PBE run on Sc2O2Te in I4/mmm finished: E_f = -2.7 eV atom⁻¹
PET-OMat-S (machine-learned potential) run on NaS in Fm-3m finished: E_f = -0.3 eV atom⁻¹; vs experiment: NaS (P-62m): formation enthalpy -48.1 kcal/mol (298 K)
MACE-MPA-0 (machine-learned potential) run on Ta2S3Se in P3m1 (remark: doubtful: it includes the strain energy of another functional's geometry) finished: E_f = -1.0 eV atom⁻¹
SCAN run on LaScAl2O6 in I-42m (remark: doubtful: it includes the strain energy of another functional's geometry) finished: E_f = -3.6 eV atom⁻¹
LDA run on TiTaCoAl5 in P4/mmm finished: E_f = -0.3 eV atom⁻¹
PBE+U run on K2MgCoF6 in P4/mmm finished: E_f = -3.1 eV atom⁻¹
PET-OMAD-S (machine-learned potential) run on ZrNbSi2 in Pmc21 finished: E_f = -0.8 eV atom⁻¹
PBE run on ordered Hf0.25Ti0.75Si0.5Ge0.5 in Pmm2 finished: E_f = -0.5 eV atom⁻¹
LDA run on ordered Ga1.5Al0.5O3 in R32, R32 site ordering, fraction of unlike pairs = 38% (remark: doubtful: it includes the strain energy of another functional's geometry) finished: E_f = -2.5 eV atom⁻¹
PBE run on Ta3VS10 in P4mm finished: E_f = -0.5 eV atom⁻¹
rev-vdW-DF2 run on ZrSeTe in R3m finished: E_f = -1.0 eV atom⁻¹
PBEsol run on In3As2Sb in P3m1 finished: E_f = -0.1 eV atom⁻¹
PBEsol run on ordered Sn0.25Ge0.25Si0.5O2 in Pm finished: E_f = -2.2 eV atom⁻¹
PBEsol run on K2TaNbO6 in P4/mmm finished: E_f = -2.7 eV atom⁻¹
PBE run on CrVO4-type PVO4 in Cmcm, spins ferromagnetic (remark: doubtful: it includes the strain energy of another functional's geometry) finished: E_f = -2.2 eV atom⁻¹
PBE run on Ba2BiNbO6 in P4/mmm (remark: doubtful: it includes the strain energy of another functional's geometry) finished: E_f = -2.4 eV atom⁻¹
PBE run on Cu3Ni3P4Cl4 in Imm2 finished: E_f = -0.2 eV atom⁻¹
r2SCAN run on ordered InP0.5As0.25Sb0.25 in Amm2 finished: E_f = -0.3 eV atom⁻¹
PBE run on Ti2NbVSe8 in Pmmm finished: E_f = -0.8 eV atom⁻¹
r2SCAN+SOC run on orthorhombic ZnGeN2 in Pna21 (remark: doubtful: it includes the strain energy of another functional's geometry) finished: E_f = -0.3 eV atom⁻¹
PBE+U run on Eu3Mg3Sb4 in I-43d finished: E_f = -0.6 eV atom⁻¹
PBEsol run on KCrAs2O7 in C2 finished: E_f = -1.5 eV atom⁻¹
PET-OMat-S (machine-learned potential) run on PdPt3 in Pm-3m finished: E_f = 0.0 eV atom⁻¹
MACE-MPA-0 (machine-learned potential) run on AuAlTi2O6 in Pmm2 finished: E_f = -2.4 eV atom⁻¹
rev-vdW-DF2 run on WAsBr in P-6m2 finished: E_f = 0.2 eV atom⁻¹
PET-OMat-S (machine-learned potential) run on Sr3Hf3In2C2 in P-4m2 finished: E_f = 0.0 eV atom⁻¹
rSCAN run on Li3Zn in I4/mmm (remark: doubtful: it includes the strain energy of another functional's geometry) finished: E_f = -0.1 eV atom⁻¹
PBEsol run on ordered Zn0.5Cd0.5O in P4/mmm finished: E_f = -1.1 eV atom⁻¹
PET-OMat-S (machine-learned potential) run on Ni3Au3Sn2 in Pm finished: E_f = 0.0 eV atom⁻¹
r2SCAN run on cubic perovskite SrNbO3 in Pm-3m finished: E_f = -3.1 eV atom⁻¹
PBE+rVV10L run on Mn2FeCo in P4/mmm finished: E_f = 0.0 eV atom⁻¹
PBEsol run on AgAlTe2 in P-3m1 finished: E_f = -0.2 eV atom⁻¹